Computed values

formula	system	functional	remark	result
clean (111)-oriented Cu₂O surface	Hf atom (in Cl3Hf; bonded to 3 Cl, and to 2 O of the surface) of the adsorbed product of the step HfCl4 → HfCl3* + Cl*, coverage 0.81 × 10¹⁴ cm⁻²	r2SCAN ΔSCF on r2SCAN+rVV10 geometries	not checked against measurements; another termination may be more stable; the surface is metastable, as it has a lower form; the product may have lower forms; less sure for a transition metal in a compound	initial-state Hf 4f7/2 chemical shift referenced to Hf bonded to 4 Cl atoms in the free HfCl₄ molecule -0.75 eV
fluorinated wurtzite ZnO(10-10), with 11.9 F per nm²	Hf atom (in Cl3Hf; bonded to 3 Cl, and to 2 F and O of the surface) of reacted HfCl4 (split into Cl3Hf (on F, O and Zn) and Cl (on Zn)), coverage 0.75 × 10¹⁴ cm⁻²	r2SCAN ΔSCF on r2SCAN+rVV10 geometries	not checked against measurements; the surface is metastable, as it has a lower form; other products may be lower; less sure for a transition metal in a compound	initial-state Hf 4f7/2 chemical shift referenced to Hf bonded to 4 Cl atoms in the free HfCl₄ molecule 0.89 eV
clean (110)-oriented GaAs surface	Hf atom (in C6H18HfN3; bonded to 3 N, and to 2 As of the surface) of the adsorbed product of the step Hf(NMe2)4 → Hf(NMe2)3* + NMe2*, coverage 0.74 × 10¹⁴ cm⁻²	r2SCAN ΔSCF on r2SCAN+rVV10 geometries	not checked against measurements; the product may have lower forms; less sure for a transition metal in a compound	initial-state part of the Hf 4f7/2 shift (relative to Hf bonded to 4 N in gaseous Hf(NMe2)4) 2.45 eV
H/Ru(0001) (1 ML, fcc hollow)	Hf atom (in C11H24HfN3, which has no bond to the surface; bonded to 3 N and 5 C) of reacted HfCp(NMe2)3 (turned into C11H24HfN3 (with H from the slab, with no bond to the surface)), coverage 0.99 × 10¹⁴ cm⁻²	r2SCAN ΔSCF on r2SCAN+rVV10 geometries	not checked against measurements; other products may be lower; less sure for a transition metal in a compound	initial-state part of the Hf 4f7/2 shift (relative to Hf bonded to 3 N and 5 C in gaseous HfCp(NMe2)3, after adding the adsorbate-free surface's work function) 2.92 eV
clean (110)-oriented InP surface	Hf atom (in Cl3Hf; bonded to 3 Cl, and to P of the surface) of the adsorbed product of the step HfCl4 → HfCl3* + Cl*, coverage 0.68 × 10¹⁴ cm⁻²	r2SCAN ΔSCF on r2SCAN+rVV10 geometries	not checked against measurements; the product may have lower forms; less sure for a transition metal in a compound	initial-state Hf 4f7/2 chemical shift referenced to Hf bonded to 4 Cl atoms in the free HfCl₄ molecule 0.11 eV
(0001)-oriented β-Si₃N₄ with surface concentrations of 6.0 × 10¹⁴ NH₂/cm² and 6.0 × 10¹⁴ NH/cm²	Hf atom (bonded to 4 F, and to N of the surface) of intact adsorbed HfF4, coverage 0.67 × 10¹⁴ cm⁻²	r2SCAN ΔSCF on r2SCAN+rVV10 geometries	not checked against measurements; less sure for a transition metal in a compound	initial-state Hf 4f7/2 chemical shift referenced to Hf bonded to 4 F atoms in the free HfF₄ molecule -1.98 eV